{"compound": "an intermediate of the gas-phase ligand exchange Cu(P(CH3)3)(acac) + Al(CH3)3 → Cu(P(CH3)3)(CH3) + Al(acac)(CH3)2", "system": "singlet, with both the old and the new bonds, off the path; acac: acetylacetonate", "method": "ωB97X-D3(BJ)", "separation of the aluminum and oxygen atoms between which the reaction forms a bond [Å]": 1.87, "Mayer bond order of the Al–O bond formed in the reaction": 0.57}
{"compound": "transition state 1 in the aqueous-phase Al–O scission of the Al2O3 model cluster AlCl2(H2O)-OAl(OH)2(H2O) by HCl", "system": "3 further explicit waters, etchant at 1 mol/L, its parts already together, a path on which the metal first binds the new group; at this point: Al-Cl forms and H transfer", "method": "B3LYP-D4/C-PCM", "interatomic distance r(Al-O) for the bond to the departing group [Å]": 1.830, "magnitude of the imaginary frequency ν‡ [cm^-1]": 515, "length of the forming Al–Cl bond [Å]": 2.446, "∠(forming bond, bond to LG) [degrees]": 85}